First-principles data

Task: estimate the HSE06 result for Th3OsRhSb3 (P3m1).
Answer: calculated band gap 0.26 eV

Task: estimate the r²SCAN+rVV10 result for rhombohedral Cs3VO3Se (R3c).
Answer: calculated band gap 3.30 eV

Task: estimate the DD-r²SCANH with spin-orbit coupling result for rhombohedral SrThN2 (R-3m).
Answer: calculated band gap 1.80 eV

Task: estimate the GW (G0W0@r²SCAN) result for trigonal CaPbSb2Br4 (P3m1) (start: r²SCAN).
Answer: calculated band gap 1.94 eV